First-principles data

Zr2Ni (Pnma)
functional: DFT-r2SCAN
unscreened intraband plasma energy: 2.46 eV
lowest principal unscreened plasma frequency: 2.28 eV
lowest plasmon energy ħω_pl: 15.11 eV
solar absorptance of an opaque sample: 44 %
visible transmittance T_vis at a film thickness of 10 nm: 23 %
energy width ΔE of the hyperbolic window: 0.00 eV

Ca2Pt3In (R-3m)
functional: DFT-r2SCAN
unscreened intraband plasma energy: 4.04 eV
lowest principal unscreened plasma frequency: 3.81 eV
lowest plasmon energy ħω_pl: 11.01 eV
negative of the ratio of the real to the imaginary part of the permittivity at 633 nm: 0.59
solar absorptance of an opaque sample: 35 %
visible transmittance T_vis at a film thickness of 10 nm: 31 %

Sr2Pt6BP (R-3m)
functional: DFT-r2SCAN
unscreened intraband plasma energy: 3.24 eV
lowest plasmon energy ħω_pl: 12.39 eV
negative of the ratio of the real to the imaginary part of the permittivity at 633 nm: 0.18
solar absorptance of an opaque sample: 41 %
visible transmittance T_vis at a film thickness of 10 nm: 28 %
energy width ΔE of the hyperbolic window: 0.00 eV

ScRhAu2 (I-4m2)
functional: DFT-r2SCAN
unscreened intraband plasma energy: 4.35 eV
lowest principal unscreened plasma frequency: 3.81 eV
lowest plasmon energy ħω_pl: 10.68 eV
solar absorptance of an opaque sample: 45 %
visible transmittance T_vis at a film thickness of 10 nm: 21 %
energy width ΔE of the hyperbolic window: 0.00 eV

BaAgSn2S4 (Cmcm)
functional: r2SCAN+rVV10
unscreened intraband plasma energy: 2.16 eV
lowest principal unscreened plasma frequency: 1.64 eV
lowest plasmon energy ħω_pl: 13.98 eV
solar absorptance of an opaque sample: 69 %
visible transmittance T_vis at a film thickness of 10 nm: 49 %
energy width ΔE of the hyperbolic window: 0.07 eV

ScZrPd2 (P4/mmm)
functional: DFT-r2SCAN
unscreened intraband plasma energy: 5.51 eV
lowest principal unscreened plasma frequency: 5.33 eV
lowest plasmon energy ħω_pl: 11.13 eV
negative of the ratio of the real to the imaginary part of the permittivity at 633 nm: 1.1
solar absorptance of an opaque sample: 36 %
visible transmittance T_vis at a film thickness of 10 nm: 53 %

Mn3GeN (I4/mcm)
functional: DFT-r2SCAN
unscreened intraband plasma energy: 3.31 eV
lowest principal unscreened plasma frequency: 3.00 eV
lowest plasmon energy ħω_pl: 16.11 eV
solar absorptance of an opaque sample: 46 %
visible transmittance T_vis at a film thickness of 10 nm: 27 %
energy width ΔE of the hyperbolic window: 0.00 eV

Y2Al3Sn4 (Cmce)
functional: DFT-r2SCAN
unscreened intraband plasma energy: 3.77 eV
lowest principal unscreened plasma frequency: 1.68 eV
lowest plasmon energy ħω_pl: 13.90 eV
negative of the ratio of the real to the imaginary part of the permittivity at 633 nm: 0.19
solar absorptance of an opaque sample: 33 %
visible transmittance T_vis at a film thickness of 10 nm: 13 %

Mg3Ga2Sn2 (C2/m)
functional: DFT-r2SCAN
unscreened intraband plasma energy: 4.76 eV
lowest principal unscreened plasma frequency: 3.83 eV
lowest plasmon energy ħω_pl: 13.07 eV
solar absorptance of an opaque sample: 41 %
visible transmittance T_vis at a film thickness of 10 nm: 13 %
energy width ΔE of the hyperbolic window: 0.00 eV

Ta3V8Al (P3m1)
functional: DFT-r2SCAN
unscreened intraband plasma energy: 2.71 eV
lowest principal unscreened plasma frequency: 1.55 eV
lowest plasmon energy ħω_pl: 20.03 eV
solar absorptance of an opaque sample: 37 %
visible transmittance T_vis at a film thickness of 10 nm: 15 %
energy width ΔE of the hyperbolic window: 0.00 eV

Pd2CuSi4 (R-3m)
functional: DFT-r2SCAN
unscreened intraband plasma energy: 6.36 eV
lowest principal unscreened plasma frequency: 5.47 eV
lowest plasmon energy ħω_pl: 18.48 eV
negative of the ratio of the real to the imaginary part of the permittivity at 633 nm: 0.19
solar absorptance of an opaque sample: 35 %
visible transmittance T_vis at a film thickness of 10 nm: 27 %

A15 Nb3Au
functional: DFT-r2SCAN
unscreened intraband plasma energy: 3.57 eV
negative of the ratio of the real to the imaginary part of the permittivity at 633 nm: 0.23
solar absorptance of an opaque sample: 32 %
visible transmittance T_vis at a film thickness of 10 nm: 14 %
⟨ε2^inter⟩ (800–2500 nm): 70